Simulation summary

Compound & Case & Theory & Remark & Thermodynamic transition level ε(+4/-2) relative to the valence band maximum of amorphous InGaZnO$_{4}$ [eV] \\
\hline
near-interface C_O in a-SiO$_{2}$/a-InGaZnO$_{4}$ (model 2) & in the amorphous InGaZnO$_{4}$, 3.4 Å away from interface 2 & HISS & one site in one model; the glass itself may hold the carrier; includes a wider rearrangement of the stack; its depth differs with its charge; the same calculation in HSE06 missed its lab check & 3.36 \\